Simulation summary

A sheet of Sn3SiS4Se4 was studied in PBE, where its reciprocal of the direction-averaged inverse hole effective mass equals 0.544 mₑ and its average in-plane Young's modulus Y2D equals 65.38 N/m.

Cs2Pb2Br3Cl3 (Fmmm) was studied in LDA, where its reciprocal of the direction-averaged inverse hole effective mass equals 0.148 mₑ.

Within LDA (VWN), trigonal S1 Se1 Sn1 (P3m1) is found to have a reciprocal of the direction-averaged inverse hole effective mass of 0.716 mₑ.

Within revPBE+D3(BJ), trigonal Cu2 Ga1 In1 O4 (P-3m1) (remark: doubtful: the gap is so narrow that the bands may be inverted) is found to have a reciprocal of the direction-averaged inverse hole effective mass of 3.570 mₑ.

A 2D sheet of beta-gallium(II) sulfide (number of layers: 3) was studied in r2SCAN+D3(BJ), where its reciprocal of the direction-averaged inverse hole effective mass equals 4.213 mₑ.

Within r2SCAN+D3(BJ), a sheet of Mo2S3Se (P21/m) (1 layer) (remark: doubtful) is found to have a reciprocal of the direction-averaged inverse hole effective mass of 3.099 mₑ.

Within r2SCAN+D3(BJ)-ATM, a sheet of Zr4N4Cl3I is found to have a reciprocal of the direction-averaged inverse hole effective mass of 0.515 mₑ.

tetragonal As4 Ga4 In1 P1 (I-4) was studied in PBEsol, where its reciprocal of the direction-averaged inverse hole effective mass equals 0.078 mₑ and its mixing energy relative to InGa4As5 and InGa4P5 in the I-4 structure equals 2.929 meV atom⁻¹.